DFT results

PW6B95-D3(BJ)//ωB97X-D3(BJ) run on gaseous Mo(SiH3)CpCl2 (remark: the singlet is spin-contaminated, so the true gap may be twice this) finished: energy of the singlet relative to the triplet = 5.3 kJ/mol
RPBE//rev-vdW-DF2 run on an adlayer of dmap on Al/Cu-terminated η2-CuAl(001) (axes b < c < a), 1.48 nm² cell, dmap: 1-dimethylamino-2-propoxide (remark: not checked against measurements; lies above a mixture of thinner and denser layers in rev-vdW-DF2) finished: mean formation energy per adsorbate (3.4 per nm², against CH4(g), H2O(g), NH3(g) and H2(g)) = 5.58 eV
PBEsol on HSE06 geometries run on rutile SnO2 (P42/mnm), In on Sn's site, charge +1, spin 1, about C2v symmetry, nucleus: Sn with 6 O at 2.04 to 2.07 Å, 4.76 Å from the atom with the most spin, mean of 2 alike (remark: not a gapped ground state in this method; the isotropic part lacks core polarization) finished: isotropic ¹¹⁹Sn hyperfine coupling a = 14.7 MHz, axial ¹¹⁹Sn hyperfine coupling b (A∥ = a + 2b) = 0.16 MHz
HSE06 on r²SCAN geometries run on amorphous indium zinc oxide with an atomic In:Zn ratio of 1:1, O atom (bonded to 3 In and 1 Zn; 3.92 Å from the defect) at interstitial H (charge +1; as a hydroxyl; nearest metals In at 2.4 Å, Zn at 2.4 Å, In at 2.7 Å, Zn at 2.7 Å and In at 2.7 Å) (remark: such values missed their lab check; a learned potential made the glass) finished: quadrupole coupling C_Q of ¹⁷O = 2.23 MHz
B3LYP-D4/C-PCM run on intermediate state in Ti-O bond cleavage by F⁻(aq) in TiO2 modeled as the cluster Ti(OH)3-OTi(OH)3, no further explicit waters, etchant at 1 mol/L, a path on which the metal first binds the new group; at this point: with the bond whole and a new group other than water on the metal finished: Ti-O distance (bond to the leaving group) = 1.874 Å, Ti-F distance (new bond) = 1.850 Å, angle between the new bond and the bond to the leaving group = 109 degrees
LDA run on a parallel bilayer of MgCl2 sliding from AbC AbC to AbC BcA stacking, sites lettered from the bottom, anions in capitals (remark: not checked against measurements; the LDA lacks long-range dispersion) finished: interlayer binding energy (in AbC AbC stacking) = 6.59 meV/Å²
r2SCAN run on W atom inserted into amorphous Cu50Zr50, optimized from starting points in the largest free-volume pockets, avg. over sites (remark: not checked against measurements; a learned potential made the glass) finished: solution energy (against bulk W) = 1.25 eV
transition-state theory on r²SCAN+rVV10 run on GeO2 glass, reaction Ge-O + CH3OH → Ge-OCH3 + H-O of one molecule with one Ge-O bond, one bond selected for low E_product, r = 1.77 Å, θ(Ge–O–Ge) = 111°, nearest neighbors of attacked Ge: 4 O, of leaving O: 2 Ge (remark: not checked against measurements; a learned potential made the glass; other bonds change too; the attacked bond doesn't fully break; no tunnelling or back reaction) finished: log10 of the prefactor in s⁻¹ (including the zero-point term, 25 °C) = 14.8, log10 of the rate constant in s⁻¹ (once the molecule is beside the bond, 400 °C) = 6.7, log10 of the rate per bond in s⁻¹ (in equilibrium with the gas at 1 bar, 400 °C) = 5.5, log10 of the prefactor in s⁻¹ (including the zero-point term, 400 °C) = 13.6, log10 of the rate constant in s⁻¹ (once the molecule is beside the bond, 900 °C) = 9.3, log10 of the rate per bond in s⁻¹ (in equilibrium with the gas at 1 bar, 900 °C) = 5.2
HSE06 on r²SCAN geometries run on FLi (Fm-3m, #225), [100] tensile deformation with full transverse and shear relaxation (remark: the same calculation in r2SCAN missed its lab check; in r2SCAN an instability sets in before the peak) finished: ideal tensile strength (estimated at r2SCAN's peak strain) = 5.84 GPa
PBEsol ΔSCF on r²SCAN+rVV10 geometries run on pristine Ta(110), O atom (bonded to H and C, and to 2 Ta of the surface) of intact adsorbed iPrOH, adsorbed at an areal density of 0.81/nm² (remark: at best metastable, as a reacted form is lower) finished: core-level O 1s binding energy (from the Fermi level, calibrated to one measured line) = 533.71 eV
r²SCAN ΔSCF on HSE06 geometries run on Si3N4 on the polar faces of Al0.25Ga0.75N, Si atom (bonded to 1 H at 1.42 Å and 3 N at 1.75 to 1.78 Å; bonded to the added H; 5.7 Å into the amorphous Si3N4 from the interface at the metal face (0001) of Al0.25Ga0.75N) at interstitial H (charge -1; 5.4 Å into the amorphous Si3N4 from the interface at the N face (000-1) of Al0.25Ga0.75N) in a stack (remark: atoms' shifts narrowly missed their lab check; one small model of the interface; includes a wider rearrangement of the stack; the frozen core made Si's shifts 12% too large in test molecules) finished: core-level Si 2p binding-energy shift (relative to the same atom without the defect) = -1.35 eV
rev-vdW-DF2//r²SCAN+rVV10 run on fluorinated monoclinic HfO2(001), with 7.6 bridging F per nm², after adsorbing 3.8 HF per nm², 1.05 nm² cell (remark: the starting surface has a lower form) finished: shift of the vacuum level from the unmodified surface (against the potential deep in the slab) = 0.16 eV